CuBiF4 [R-3m] by LDA → volume 13.4 A^3/atom
Hg6S5Se [P3m1, No. 156] by PET-MAD-S 1.6 (machine-learned potential) → volume 26.7 A^3/atom
CSi4Sn [P3m1, No. 156], -1.6% equibiaxial strain in (0001) by PBEsol → volume 18.1 A^3/atom
NRu2 [P4_2/mnm, No. 136] by r2SCAN → volume 11.5 A^3/atom
PZT 50/50 [Pmm2, No. 25], initialized in orthorhombic Pmm2 by PBEsol → volume 13.6 A^3/atom
GeN8Si5 [R-3m, No. 166], +1.5% equibiaxial strain in (0001) by PET-OMat-S+D3(BJ) (machine-learned potential) → volume 8.8 A^3/atom
CaO6PbTi2 [P4/mmm, No. 123] by PBE → volume 12.1 A^3/atom
S2Se2SnZr [P3m1, No. 156], +1% uniaxial deformation along [1-100] by PBE+D3(BJ) → volume 23.7 A^3/atom